At the DFT-LDA level, trigonal VPt3Te8 [P-3m1] shows a density of states within about 0.4 eV of the Fermi level of 0.541 states/eV per atom, a spin polarisation near the Fermi level of 40.81 % and a largest spin moment on one atom of 1.703 μB. At the rVV10 level, Al substituting for Si in 1T-SiTe2 [P-3m1] (11.1% Al) (remark: doubtful) shows a density of states within about 0.4 eV of the Fermi level of 0.492 states/eV per atom. According to DFT-LDA, the O_N defect (site 3 of 5) in triclinic Hf3Nb4C2N5 [P1] (1-in-10 replacement) (remark: doubtful: the cells may differ in a second way, such as a distortion that only some of them made, so their differences needn't come from the stated change) has a density of states within about 0.4 eV of the Fermi level of 0.300 states/eV per atom. At the HISS level, the K_Ba defect in cubic BaYB12 [Fm-3m] (1-in-4 replacement) shows a density of states within about 0.4 eV of the Fermi level of 0.055 states/eV per atom. According to HISS, the Pb_Al defect (3-fold site) in hexagonal IrAl3 [P63/mmc] (with 1.85% lead) has a density of states within about 0.4 eV of the Fermi level of 0.104 states/eV per atom. According to DFT-LDA, the neutral V_Zr defect in tetragonal Zr4ZnGa [P4/mcc] (24-site supercell) has a density of states within about 0.4 eV of the Fermi level of 1.138 states/eV per atom. According to DFT-LDA, Pd substituting for Cu in CuO [P42/mmc] (25% Pd) has a density of states within about 0.4 eV of the Fermi level of 0.560 states/eV per atom. According to MS0, tetragonal Sc4BiTe3 [I4/mmm] has a density of states within about 0.4 eV of the Fermi level of 0.672 states/eV per atom. According to WC, Cu3SeSCl2 [C2] has a density of states within about 0.4 eV of the Fermi level of 0.857 states/eV per atom. According to r2SCAN meta-GGA, the Ir_Ru defect in tetragonal NbRuNiAl [I-4m2] (1-in-8 replacement) has a density of states within about 0.4 eV of the Fermi level of 0.647 states/eV per atom. At the r2SCAN meta-GGA level, the P_Bi defect in tetragonal Sc2Zr2BiAs [I4mm] (1-in-5 replacement) shows a density of states within about 0.4 eV of the Fermi level of 0.811 states/eV per atom. According to HISS, the Zr_Hf defect in rhombohedral HfNb3WC5 [R3m] (1-in-4 replacement) (remark: doubtful: the cells may differ in a second way, such as a distortion that only some of them made, so their differences needn't come from the stated change) has a density of states within about 0.4 eV of the Fermi level of 0.244 states/eV per atom.